LaEuCuO4 (space group I4mm) by r2SCAN shifted to the HSE06 gap → theoretical onset above band gap 0.41 eV, onset of direct absorption at 10 per μm 3.33 eV, direct absorption at 589 nm 0.00 per μm, efficiency of an ideal solar cell 0.5 μm thick by direct absorption 5.9 %
ZrTiBr4 (space group Cm) by r2SCAN+U+rVV10 shifted to the HSE06 gap → theoretical onset above band gap 0.02 eV, onset of direct absorption at 10 per μm 1.12 eV, direct absorption at 589 nm 27 per μm, efficiency of an ideal solar cell 0.5 μm thick by direct absorption 32.0 %
(NH4)2PdCl6 (space group P21/c) by r2SCAN+rVV10 shifted to the HSE06 gap → theoretical onset above band gap 0.47 eV, onset of direct absorption at 10 per μm 2.94 eV, direct absorption at 589 nm 0.00 per μm, efficiency of an ideal solar cell 0.5 μm thick by direct absorption 9.4 %
Rb5NpS6 (space group C2/m) by r2SCAN+rVV10 shifted to the HSE06 gap → theoretical onset above band gap 0.47 eV, onset of direct absorption at 10 per μm 2.34 eV, direct absorption at 589 nm 0.11 per μm, efficiency of an ideal solar cell 0.5 μm thick by direct absorption 14.3 %